DFT results

- ScTi7Nb8C16 (P-1, no. 2): DFT-r2SCAN ΔH_f -0.8 eV atom⁻¹
- NiRhSb6 (C2/m), (10-1) surface, no spin: DFT-PBEsol work function Φ 4.6 eV
- PrSF (P4/nmm, no. 129): r²SCAN+rVV10 (remark: 4f moments left out) net spin moment 0.0 μB per atom
- SrGeO2(OH)2 (Cc): derived from HSE06, and from the study of self-trapping (r²SCAN, with the carrier's self-interaction removed), with any spin-orbit correction computed energy gap, corrected for any spin-orbit coupling, minus the depth of the self-trapped hole (STH) state measured from the VBM 3.11 eV